Calculated properties

compound  case  functional  remark  molecular adsorption energy (negative if bound) [eV]
bare Mo(110) slab  tetrakis(dimethylamido)hafnium adsorbed on a full inhibitor layer of butanal (bound by butanal → C4H7O* + ½ H2; 5.9 per nm²), less one molecule per cell,, 1.54 nm² surface unit cell  r2SCAN+rVV10  not checked against measurements  -0.77